Simulation summary

P adlayer on the mixed Al/Rh-terminated RhAl(110) surface, surface cell area 1.01 nm² / r2SCAN+rVV10//rev-vdW-DF2 (remark: not checked against measurements) / adlayer formation energy per adsorbate at 13.8/nm², with gaseous PH3 and H2 as reference states -0.65 eV / adlayer formation energy per adsorbate at 14.8/nm², with gaseous PH3 and H2 as reference states -0.57 eV / adlayer formation energy per adsorbate at 15.8/nm², with gaseous PH3 and H2 as reference states -0.49 eV
LaF3 surface with (0001) orientation, ligand transfer F* + Hhfac → hfac* + HF, which hands hfac to a top La atom (originally bonded to 9 F), 1.33 nm² surface cell / rev-vdW-DF2//r2SCAN+rVV10 (remark: not checked against measurements) / energy of adsorption before the reaction step (negative if bound) -0.89 eV / ΔE (separated reactants → separated products) -0.19 eV / ΔE_rxn (separated reactants → adsorbed products, before desorption) -0.13 eV
hexagonal La2O3 (P-3m1), N on O's site next to a vacancy of La, charge +1, spin 1/2, on the O site with 4 La at a mean 2.39 Å, about C1 symmetry, nucleus: La with 7 O at 2.36 to 2.67 Å, 3.93 Å from the atom with the most spin / DD-PBE0 on HSE06 geometries / spin density integrated over the atom's Voronoi cell 0.005 electrons
aqueous cleavage of the Si-O bond of Si(OH)3-OAs(OH)2 (a cluster model of arsenic-doped oxide) by HF with H3O⁺, 3 additional explicit water molecules, 1 M preassociated etchant, associative pathway / LC-ωPBE-D3(BJ)/SMD//B3LYP-D4 (remark: this method missed its lab check) / Gibbs free energy of the reactant complex relative to the separated reactants at 25 °C 16.7 kJ/mol / ΔG at 25 °C from the separated reactants to the first transition state (Si–F bond formation with hydrogen transfer) 53.9 kJ/mol / G(first intermediate, adduct) − G(separated reactants) at 25 °C 19.9 kJ/mol / ΔG(TS2, 2 H transfers) vs. separated reactants at 25 °C 45.2 kJ/mol / ΔG(IM2) relative to isolated reactants (adduct, T = 25 °C) 39.6 kJ/mol / relative Gibbs energy of intermediate 3 (adduct, 25 °C, separated reactants = 0) 28.0 kJ/mol